Simulation summary

OH-terminated a-SiO2, 4.1 OH/nm², etch step (*O)3Si(OH) + HF(g) → (*O)2SiF(OH) + *OH (HF breaking the Si-O back bond, with a neighbouring group of the surface as the proton's relay), reactant-state bonds at one Si centre: r(Si–O) = 1.60/1.63/1.64/1.64 Å, cell area = 1.45 nm²; r2SCAN+rVV10 (remark: this method missed its lab check on barriers; a higher saddle may lie on the way; a lower path may exist; one patch of a glass that a learned potential made; one site of one small amorphous model; the saddle covers only a later part of the step; the surface is metastable, as it has a lower form); ΔE‡ relative to the adsorbed state: 2.33 eV; TS energy relative to separated reactants: 1.67 eV
orthorhombic NiTaAs [No. 62], r2SCAN-relaxed structure, b < a < c; r2SCAN with spin–orbit coupling + Boltzmann transport with a constant relaxation time (remark: the same calculation in r2SCAN missed its lab check on Hall coefficients for a constant mean free path; a component's sign depends on the scattering that is assumed); 295 K ordinary Hall coeff. (low field, B along a, − for electrons, + for holes): 6.86 ×10⁻¹⁰ m³/C; ordinary RH at 295 K (H ∥ b, low-field limit, negative if electron-like): 47.0 ×10⁻¹⁰ m³/C; 295 K low-field ordinary Hall coefficient (B along c, electrons negative, holes positive): -71.7 ×10⁻¹⁰ m³/C; ordinary ⟨RH⟩ (295 K, B → 0, orientation average): -5.95 ×10⁻¹⁰ m³/C
bare MgO(100), etch step Cl2(g) → Cl (on 1 Mg) + Cl (on 1 O) (Cl2 breaking its Cl-Cl bond), 1.41 nm² cell; transition-state theory on HSE06-D3(BJ)//r2SCAN+rVV10 (remark: not checked against measurements; a lower path may exist); log₁₀[r(1 Torr, 250 °C)/s⁻¹] for reaction from the gas phase (r per free site): -0.7; log₁₀[r(1 Torr, 600 °C)/s⁻¹] for reaction from the gas phase (r per free site): 0.7; log10 of the rate constant in s⁻¹ for reaction from the adsorbed state at 25 °C: -3.1; log10 of the rate constant in s⁻¹ for reaction from the adsorbed state at 250 °C: 3.6; log10 of the rate constant in s⁻¹ for reaction from the adsorbed state at 600 °C: 7.1
wurtzite ZnO with Ca on 8.33% of the cation sites, stress-free, one quasi-random Zn44Ca4O48 cell, lowest unconstrained path found for polarization reversal in 48 formula units; HSE06 on r2SCAN+rVV10 geometries (remark: not checked against measurements); ferroelectric switching barrier: 47.5 meV per formula unit
unsupported (011) nanosheet comprising 10 cationic layers of m-ZrO2 (P21/c), pristine surface; r2SCAN+rVV10 (remark: not checked against measurements); CN_eff (cation layer 1 from the surface, two-face average): 5.2; CN_eff (cation layer 2 from the surface, two-face average): 6.4; CN_eff (cation layer 3 from the surface, two-face average): 6.8; CN_eff (cation layer 4 from the surface, two-face average): 6.7; CN_eff (cation layer 5 from the surface, two-face average): 6.8
Mg–Hf pair replacing two host Ga atoms at the 180° domain wall lying in the (10-10) plane of wurtzite (P6_3mc) GaN, zigzag IDB*, q = 0, defect sites (0.333, 0.667, 0) and (-0.333, 0.333, -0.5) in the nonpolar parent cell, 1 defect per 99 Å²; LDA on r2SCAN+rVV10 geometries (remark: not checked against measurements); absolute difference in defect energy between the two domains: 0.021 eV
aqueous SiH(SiH3)(OH)-SiH3 + H2O reaction assisted by H3PO4 (Si–Si cleavage in a cluster model of silicon), microsolvated by 3 extra waters, 1 mol/L etchant, associative route; LC-ωPBE-D3(BJ)/SMD//B3LYP-D4 (remark: this method missed its lab check; the change with temperature is unreliable); decadic logarithm of the Eyring–Polanyi rate per bond in s⁻¹ at 80 °C with etchant at 1 mol dm⁻³: -5.9; decadic logarithm of the Eyring–Polanyi rate per bond in s⁻¹ at 160 °C with etchant at 1 mol dm⁻³: -4.4
CH3CHCH on Al/Ir-terminated IrAl(110); rev-vdW-DF2; net adsorbate charge (Bader partitioning of the electron density): -0.49 e; work function shift on adsorption at 1 adsorbate per 1.02 nm²: -0.52 eV; highest unscaled harmonic adsorbate frequency ω_max: 3015 cm^-1
porous carbon-doped oxide (SiCOH) with a methyl-to-silicon ratio of 2:3 (Si27C18O45H54 supercell), reaction Si-O + HBr → Si-Br + H-O of one molecule with one Si-O bond, one bond chosen as representative, 1.62 Å long, coordination 4 O at the attacked Si and 2 Si at the leaving O, angle at that O 141°; transition-state theory on r2SCAN+rVV10 (remark: not checked against measurements; the glass is a bond-switching model; rough, as the saddle's unstable mode wasn't resolved; no tunnelling or back reaction); pre-exponential factor including the ZPE term at 25 °C (log10 of the value in s⁻¹): 10.5; base-10 logarithm of the unimolecular rate constant in s⁻¹ for reaction of the pre-reactive complex at 400 °C: -0.2; common logarithm of the rate per bond in s⁻¹ at sorption equilibrium with 1 bar of gas at 400 °C: -4.9; pre-exponential factor including the ZPE term at 400 °C (log10 of the value in s⁻¹): 11.2; base-10 logarithm of the unimolecular rate constant in s⁻¹ for reaction of the pre-reactive complex at 900 °C: 4.9; common logarithm of the rate per bond in s⁻¹ at sorption equilibrium with 1 bar of gas at 900 °C: -0.6
InP (F-43m) with C on 3.12% of the P sites (6.1×10²⁰ cm⁻³), periodic array of neutral dopants, at the undoped r2SCAN+rVV10 lattice, no spin-orbit coupling; LAK on r2SCAN geometries (remark: the same calculation in HSE06 missed its lab check); computed shift in bandgap energy from the undoped to the doped crystal (host-like band edges): -0.132 eV
Y-Nb co-doped m-HfO2 (P21/c), 6.25 cat% Y and 6.25 cat% Nb, polar-phase (001) in-plane lattice, ε∥ = +2%, this phase in its lowest-energy epitaxial orientation, single quasirandom Hf28Y2Nb2O64 supercell; r2SCAN+rVV10; effective coordination number of yttrium: 6.7; mean bond length around Y: 2.244 angstrom; effective coordination number of hafnium: 6.7; mean bond length around Hf: 2.124 angstrom; effective coordination number of niobium: 6.3; mean bond length around Nb: 2.037 angstrom
C2H4* → 2 CH2* on Si-terminated NiSi2(111); harmonic transition-state theory on r2SCAN+rVV10//rev-vdW-DF2 (remark: the same calculation in rev-vdW-DF2 missed its lab check on barriers; the barrier may be too low, as DFT didn't follow the whole path); 200 °C forward rate constant, log10(k/s⁻¹): -4.3; 300 °C forward rate constant, log10(k/s⁻¹): -1.3; 400 °C forward rate constant, log10(k/s⁻¹): 0.9; lg(k_rev/s⁻¹) at 300 °C, site-normalised, unit coverages: 6.4; common logarithm of the reaction probability per molecule striking the surface from the gas at 300 °C: -7.1
single Cu adatom at an A-type step on Cu(111) with 50% In in the edge row, at every other site; RPBE (remark: the same calculation in r2SCAN+rVV10 missed its lab check on barriers; the adatom is metastable, as it's lower once it enters or rearranges the surface; the added element's arrangement is assumed); hop barrier on the terrace at the top of the step: 0.052 eV; Ed for hopping along the lower side of the step edge: 0.262 eV; downhill hopping barrier across the step, from the upper edge: 0.453 eV; Ehrlich–Schwoebel barrier for hopping (step-descent saddle energy minus terrace saddle energy): 0.322 eV; step-descent barrier by exchange, from the upper step edge: 0.180 eV; ES barrier for descent by exchange, E_saddle(step) − E_saddle(terrace): 0.049 eV
gaseous Sn(OtBu)3, name: tris(tert-butoxo)tin; ωB97M-V//ωB97X-D3(BJ) (remark: not checked against measurements); first vertical ionization energy: 7.91 eV; adiabatic ionization energy: 6.87 eV; electron affinity at the fixed neutral geometry: 2.15 eV; EA (adiabatic): 3.01 eV; vertical photodetachment energy of the anion: 3.49 eV
reaction In(SiCl3)Cl2(g) + e⁻ → In(SiCl3)Cl⁻(g) + Cl(g); B2GP-PLYP-D3(BJ)//ωB97X-D3(BJ) (remark: not checked against measurements); thermochemical threshold at 0 K: 0.51 eV
α-tellurium(IV) oxide [No. 92], silicon incorporated on the tellurium sublattice, each chemical potential set to the energy per atom of the pure element; rev-vdW-DF2 with HSE06 band edges (remark: not checked against measurements); defect formation enthalpy with the Fermi energy at midgap: -3.63 eV; most stable charge state with the Fermi level at midgap: 0.00 e
nickel–arsenic neutral-atom pair in isolation, energy: CM frame, scattering: classical, potential: repulsive part, state: lowest found; scalar-relativistic CCSD(T) (remark: not checked against measurements); momentum-transfer cross section at 100 eV: 3.56 Å²
dissociation of SiH2N(C(CH3)(NCH3))(CH3)* into SiHN(C(CH3)(NCH3))(CH3)* and H* on Co/Si-terminated CoSi(100); RPBE//rev-vdW-DF2 (remark: not checked against measurements); energy of reaction with all species adsorbed separately: 0.34 eV
epitaxial Ag strained to the in-plane lattice of Nb(100); rev-vdW-DF2 (remark: the same calculation in r2SCAN+rVV10 missed its lab check on wetting); formation energy per atom of monolayer 1 relative to the unstrained bulk metal (negative = wetting): -0.48 eV; layer 2 addition energy per atom, relative to the equilibrium bulk metal: -0.12 eV; layer 3 addition energy per atom, relative to the equilibrium bulk metal: 0.05 eV; first-monolayer wetting energy per unit area relative to the bulk metal (negative = wetting): -0.71 J/m²; adsorption energy per atom of the first monolayer, free-atom reference (positive = exothermic): 3.24 eV; energy per film atom to move the first monolayer from on top of the substrate to just below its top layer: 1.92 eV
cadmium–thallium neutral-atom pair in isolation, lowest electronic state found, relative to the separated-atom limit; scalar-relativistic MP2 (remark: not checked against measurements; lacks spin-orbit coupling, which matters here); V(r = 1.2 Å): 143.4 eV; V(r = 1.3 Å): 93.57 eV; V(r = 1.4 Å): 61.18 eV; V(r = 1.5 Å): 40.20 eV; V(r = 1.6 Å): 26.33 eV; V(r = 1.8 Å): 11.24 eV
interstitial O2 in amorphous Ga-Zn-O (Ga:Zn = 1:2), adjacent to a void, where the charge 0 state is a triplet O2 molecule with no metal bound to either O, Fermi energy at the conduction band edge, relative to gaseous O2; HISS (remark: a learned potential made the glass; not checked against measurements, and a related check on crystals missed; without dispersion; one site in one model); E^f (q = 0): 0.14 eV; E^f (q = -1): -0.92 eV
bilayer of α-In2Se3-type Ga2Se3 (fourfold side down) sliding from AbBcA BcCaB to AbBcA CaAbC stacking, stacking listed bottom to top, anions in uppercase; rev-vdW-DF2 (remark: not checked against measurements; rough, as the gap is nearly or fully closed; sensitive to the choice of valence shells); interlayer binding energy (in AbBcA BcCaB stacking): 17.19 meV/Å²; peak interlayer shear stress (out of AbBcA BcCaB stacking): 365 MPa
amorphous Si3N4, surface groups: 4.3 NH2/nm² + 4.3 NH/nm², reaction N-H* + HfCp2Me2 → N-Hf(C5H5)2Me* + CH4 (HfCp2Me2 = bis(cyclopentadienyl)dimethylhafnium) at a full inhibitor layer of acetylacetone (enol) (bound by Hacac + NH2* → C5H7O2* + NH3; 3.4 per nm²), less one molecule per cell,, 1.16 nm² supercell, gas pressure 10 Pa; transition-state theory on r2SCAN+rVV10 (remark: not checked against measurements; its edge-sharing tetrahedra may be unusually reactive; one patch of a glass that a learned potential made; the slab has a lower form; with estimated vibrations); log10 of the net rate per site in s⁻¹ at 150 °C, ignoring competing reactions: -26.0; log10 of the net rate per site in s⁻¹ at 250 °C, ignoring competing reactions: -21.6; log10 of the net rate per site in s⁻¹ at 350 °C, ignoring competing reactions: -18.6
ScBr3···Si2H6 precursor complex on the gas-phase silylation pathway to Sc(SiH3)Br2 + SiH3Br, S = 0; ωB97X-D3(BJ); Si–Br distance (bond formed in the reaction): 3.57 angstrom; Mayer bond order (MBO) of the Si–Br bond created during the reaction: 0.03
Σ29 (730)[001] symmetric tilt grain boundary in bcc Mo; PBEsol (remark: not checked against measurements); work of separation into two free surfaces: 4.77 J/m²
antipolar orthorhombic (Pbca) Hf0.5Zr0.5O2 with Nb on 12.5% of the cation sites and compensating vacancies on 3.12% of the cation sites, stress-free, one quasi-random Zr14Hf13Nb4O64 cell; PBEsol (remark: not checked against measurements); energy difference from the polar Pca2_1 phase, E − E(Pca2_1): -9.7 meV per formula unit
clean Ge(001)-(2×1), reaction NH3(g) → NH2* + H* (dissociative adsorption) at the two atoms of one dimer (bare Ge and bare Ge), surface cell area 2.56 nm²; r2SCAN+rVV10; TS distance between the N and Ge atoms that become bonded: 1.96 angstrom; TS distance between the H and Ge atoms that become bonded: 1.73 angstrom; transition-state interatomic distance of the N–H bond broken in the reaction: 1.56 angstrom; νi(TS), lower bound: 1193 cm^-1
polar Pca2₁ phase of ZrO2 with 6.25 cat.% Al and compensating vacancies on 1.56% of O sites, ε = -2% (biaxial), (001) film, Zr30Al2O63 SQS supercell, uniform P reversal, oxygen moving across the cation planes via a Pbcm structure; r2SCAN+rVV10 (remark: not checked against measurements); ferroelectric switching barrier: 116.4 meV per formula unit; ΔE between final and initial polarization states, E_final − E_initial, with dopants kept on their original sites: 19.8 meV per formula unit; Psp (half the switching charge along c): 66.4 μC cm⁻²
N on O's site in a stack of monoclinic HfO2(001) between Ti3AlC(001) electrodes, at interface 1, 1.7 Å away from the last atomic plane of the electrode, bonded to 2×Hf and 1×Ti, 7.5×10¹³ cm⁻²; HSE06 (remark: one site in one model; the defect moves or rebonds away from this site; run without spin; not checked against measurements); defect formation energy, EF set by the metal electrode, μ from the total energies of the N2 and O2 molecules: 2.47 eV
the reaction CH3CH2CH3* → CH3CH2CH2* + H* on Al-terminated Al3Ti(110); rev-vdW-DF2 (remark: not checked against measurements); energy of reaction with all species adsorbed separately: 0.53 eV
the reaction cyclo[C(CH)CHCHCHCH]* + O* → cyclo[C(C)CHCHCHCH]* + OH* on Ru(0001); rev-vdW-DF2 (remark: this method missed its lab check); barrier height from the separately adsorbed reactants: 1.46 eV
amorphous In-Ga-Zn oxide (In:Ga:Zn = 2:2:1), Zn atom (with a share of the trapped electrons; neighbours O at 1.95, 2.05 and 2.42 Å; nearest metal In at 2.73 Å; 3.73 Å from the defect) at interstitial H (charge -1; as a hydroxyl; nearest metals Ga at 2.3 Å, Ga at 2.8 Å, In at 2.9 Å, Zn at 2.9 Å and In at 3.3 Å); HSE06 on r2SCAN geometries (remark: such values missed their lab check; a learned potential made the glass; metals trap two of the electrons, and in HSE06 such forms are almost never as stable as charge +1; includes a lasting rearrangement of the glass); ⁶⁷Zn quadrupolar coupling constant C_Q: 28.2 MHz; EFG asymmetry parameter η: 0.71